polar orthorhombic (Pca21) Hf0.5Zr0.5O2, (111) film at +3% biaxial strain, one quasi-random Hf16Zr16O64 cell, uniform polarization reversal through the tetragonal structure / r2SCAN (remark: not checked against measurements; the tetragonal structure is no minimum here, so the path may pass by others) / ferroelectric switching barrier 30.9 meV per formula unit / Ps along c (ΔP/2) 40.2 μC cm⁻²
the reaction CHC* → C2* + H* on Ru(0001) precovered with 7.9 CO per nm², 1.02 nm² cell / harmonic transition-state theory on optB88-vdW//rev-vdW-DF2 (remark: the same calculation in rev-vdW-DF2 missed its lab check on clean surfaces' barriers) / log10 of the forward rate constant in s⁻¹ at 200 °C -3.3 / log10 of the forward rate constant in s⁻¹ at 300 °C -0.4 / log10 of the forward rate constant in s⁻¹ at 400 °C 1.7 / log10 of the backward rate constant in site⁻¹ s⁻¹ at 300 °C and unit coverages 5.8
a-InGaZnO₄ model prepared by cooling at 3 K/ps, O atom (bonded to 1 In, 1 Ga and 1 Zn; 3.14 Å from the defect) at an O vacancy holding one H (charge -1; as H on metal; the missing O was bonded to 2 Ga and 1 Zn; nearest metals Ga at 1.6 Å, Zn at 1.7 Å, Ga at 2.1 Å, Ga at 3.1 Å and Zn at 3.5 Å) / HSE06 on r2SCAN geometries (remark: such values missed their lab check; a learned potential made the glass; it may ionize in a larger cell; metals trap two of the electrons, and in HSE06 such forms are almost never as stable as charge +1) / ¹⁷O QCC (C_Q) -3.46 MHz
Mo [Im3̄m, no. 229], Hf solute–vacancy exchange jump into a neighboring Mo site, 2.73 Å jump with fractional vector 0.5, 0.5, 0.5 / PBEsol (remark: not checked against measurements) / energy barrier Eb 0.96 eV
Al(CH₃CH(CH₂)CH₃)2I adsorbed on the Al-terminated γ-TiAl(110) surface / optB88-vdW//rev-vdW-DF2 (remark: the same calculation in rev-vdW-DF2 missed its lab check on binding energies; some starts fell apart, so it may be short-lived) / free energy of adsorption with harmonic vibrational contributions at 200 °C and 10 Pa -0.09 eV / free energy of adsorption with harmonic vibrational contributions at 300 °C and 10 Pa 0.21 eV / free energy of adsorption with harmonic vibrational contributions at 400 °C and 10 Pa 0.52 eV
otherwise H-terminated 4H-SiC(0001̄) with bilayer steps, reaction H(g) + Cl* → HCl(g) (abstraction by a radical) at a surface Si atom at a step's edge, a neighbouring Si bears H, 2.62 nm² cell / r2SCAN+rVV10 / TS distance between the H and Cl atoms that become bonded 1.53 angstrom / R(Si-Cl) in the transition-state geometry, bond broken 2.44 angstrom / lower bound on the imaginary vibrational wavenumber of the transition state 236 cm⁻¹
Ge–Si oxidation reaction between HO₂⁻ and the Ge(SiH₃)(OH)₂–SiH₃ molecular cluster model of SiGe in aqueous solution, 6 further explicit waters, etchant at 1 mol/L, multistep oxidation / r2SCAN-D4/SMD//B3LYP-D4 (remark: this method missed its lab check; the change with temperature is unreliable; ωB97M-V's barriers for Ge and SiGe are far above those from measured etch rates) / base-10 logarithm of the per-bond Eyring rate in s⁻¹ at 80 °C and an etchant concentration of 1 mol L⁻¹ 8.9
a-In–Ga–Zn–O with cation ratio In:Ga:Zn = 3:1:1, In atom (neighbours O at 2.06, 2.08, 2.16, 2.18 and 2.25 Å; nearest metal In at 3.09 Å; 2.36 Å from the defect) at an O vacancy (charge +1; the missing O was bonded to 2 In, 1 Ga and 1 Zn; nearest metals Ga at 1.9 Å, In at 2.4 Å, In at 2.5 Å, Zn at 2.5 Å and In at 3.6 Å) / LAK on r2SCAN geometries (remark: not checked against measurements; a learned potential made the glass; it may ionize in a larger cell; the isotropic part lacks core polarization; this form is never the stable one in HSE06) / ¹¹⁵In Fermi contact hyperfine coupling 238 MHz / principal value of A(¹¹⁵In) with the smallest magnitude 228 MHz / middle eigenvalue of the In-115 hyperfine matrix (ordered by magnitude) 228 MHz / largest-magnitude principal value of the ¹¹⁵In hyperfine tensor 257 MHz
gaseous nPrCHO, name: butanal / binary-encounter-Bethe (BEB) theory on Hartree-Fock orbitals with an ωB97M-V threshold (remark: not checked against measurements) / Maxwellian electron-impact ionization rate coefficient at Te = 2 eV 1.5e-16 m³/s / Maxwellian electron-impact ionization rate coefficient at Te = 3 eV 1.4e-15 m³/s / Maxwellian electron-impact ionization rate coefficient at Te = 5 eV 1.1e-14 m³/s / Maxwellian electron-impact ionization rate coefficient at Te = 10 eV 6.5e-14 m³/s
a-Ga-Zn-O (cation ratio Ga:Zn = 1:2), Zn atom (neighbours O at 1.91, 1.97, 1.97 and 2.02 Å; nearest metal Zn at 2.74 Å; 4.38 Å from the defect) at an O vacancy (charge +1; the missing O was bonded to 2 Ga and 1 Zn; nearest metals Ga at 1.7 Å, Ga at 1.7 Å, Zn at 2.2 Å, Zn at 2.7 Å and Zn at 3.6 Å) / r2SCAN (remark: a learned potential made the glass; this form is never the stable one in HSE06) / atomic s spin population ρs in the PAW sphere 0.001 electrons / p-orbital spin population in the atom's PAW sphere 0.002 electrons / local d spin magnetization in the PAW sphere 0.003 electrons
an isolated pair of neutral Ge and Br atoms, lowest electronic state found, positive if the Br end is positive / scalar-relativistic r2SCAN / dipole moment μ at an interatomic distance of 0.25 Å -0.50 D / dipole moment μ at an interatomic distance of 0.3 Å 3.37 D / dipole moment μ at an interatomic distance of 0.35 Å 3.00 D / dipole moment μ at an interatomic distance of 0.4 Å 2.38 D / dipole moment μ at an interatomic distance of 0.45 Å 1.42 D / dipole moment μ at an interatomic distance of 0.5 Å 0.87 D
the gas-phase dissociative electron attachment e⁻ + In(NHMe)3 → In(NHMe)2⁻ + NHMe / PBE0-D3(BJ)//ωB97X-D3(BJ) (remark: not checked against measurements) / Eth (thermochemical, 0 K) 0.70 eV
the gas-phase reaction GaMe2(OtBu) → GaMe2(OH) + Me2C=CH2 / transition-state theory on CCSD(T)//PBE0-D3(BJ) (remark: not checked against measurements) / log10 of the high-pressure-limit rate constant in s⁻¹ at 200 °C -14.5 / log10 of the high-pressure-limit rate constant in s⁻¹ at 300 °C -9.6 / log10 of the high-pressure-limit rate constant in s⁻¹ at 400 °C -6.1
monoclinic ZrO₂ [P2₁/c, no. 14], Ti-on-Zr substitution, charge +2, spin 1, about C1 symmetry, nucleus: O with 3 Zr at 2.06 to 2.14 Å, 4.99 Å from the atom with the most spin / PBEsol on HSE06 geometries (remark: a lower, rearranged state exists; the sign means little, as η is near 1) / electric quadrupole interaction constant eQV_zz/h of O-17 -1.38 MHz
clean tungsten (110) surface, reaction WOCl4 → WOCl* + Cl* + Cl* + Cl* (in which further bonds part too), 1.13 nm² cell, gas at 10 Pa / transition-state theory on optB88-vdW//r2SCAN+rVV10 (remark: r2SCAN+rVV10 missed its lab check on sticking probabilities; an upper limit; no saddle was found; other bonds change too; the adsorbed molecule has a nearly broken bond) / log10 of the net rate per site in s⁻¹ at 150 °C, ignoring competing reactions 4.1 / log10 of the net rate per site in s⁻¹ at 250 °C, ignoring competing reactions 4.1 / log10 of the net rate per site in s⁻¹ at 350 °C, ignoring competing reactions 4.1 / log10 of the net rate per site in s⁻¹ at 450 °C, ignoring competing reactions 4.0
cubic SrTiO₃ [Pm3̄m, no. 221], Sb-on-Ti substitution, with the pure elements as reservoirs / HSE06 (remark: a hybrid suits this metal reservoir poorly; not checked against measurements) / defect formation energy at mid-gap 4.86 eV / lowest-formation-energy charge state at midgap 1 e / defect formation energy of the +1 charge state for EF at the valence band edge 3.20 eV